Computed values

Compound  Symmetry  System  Functional  Remark  Result
tetragonal Ti2CN  I4_1/amd  Cu diffusing by the vacancy mechanism, ordered alloy, substitutional on the Ti site, paired with a Ti vacancy  optB86b-vdW on r2SCAN geometries  not checked against measurements; activation energies built on it missed their lab check  migration energy for three-dimensional diffusion 3.41 eV; highest saddle-point energy for solute jumps, relative to the most stable solute–vacancy pair 0.75 eV
the gas-phase dissociative ionization e⁻ + PhOMe → Ph⁺ + OCH3 + 2 e⁻  -  parent molecule: anisole  B2GP-PLYP-D3(BJ)//ωB97X-D3(BJ)  this method's mean absolute error is over its lab check's limit  thermochemical onset at 0 K 12.46 eV